DFT results

Compound  System  Method  Remark  Eth (thermochemical, 0 K) [eV]
gas-phase dissociative electron attachment e⁻ + ZrCpBr3 → ZrCpBr2 + Br⁻  -  B2GP-PLYP-D3(BJ)//ωB97X-D3(BJ)  not checked against measurements  0.94
the gas-phase dissociative ionization e⁻ + Mo(MeCp)(CO)(NO) → Mo(MeCp)(CO)⁺ + NO + 2 e⁻  -  B2GP-PLYP-D3(BJ)//ωB97X-D3(BJ)  not checked against measurements  10.26
gas-phase dissociative ionization e⁻ + iBu → CH3CH(CH)CH3⁺ (rearranged) + H + 2 e⁻  parent molecule: isobutyl radical  r2SCAN-D4//ωB97X-D3(BJ)  not checked against measurements  10.10
electron-induced dipolar dissociation of gaseous AlOI into O⁻ and AlI⁺  -  B2GP-PLYP-D3(BJ)//ωB97X-D3(BJ)  not checked against measurements  11.73